amorphous In-Zn oxide (In:Zn = 1:5), Zn atom (with a share of the trapped electrons; neighbours O at 1.87 and 2.00 Å; nearest metal Zn at 2.35 Å; 1.99 Å from the defect) at an O vacancy holding one H (charge -1; as H on metal; the missing O was bonded to 1 In and 3 Zn; nearest metals Zn at 1.9 Å, Zn at 2.0 Å, Zn at 2.1 Å, In at 2.6 Å and Zn at 3.1 Å) by DFT-r2SCAN (remark: a learned potential made the glass; metals trap two of the electrons, and in HSE06 such forms are almost never as stable as charge +1) → defect-induced increase in the s-electron population of the atom's sphere 0.14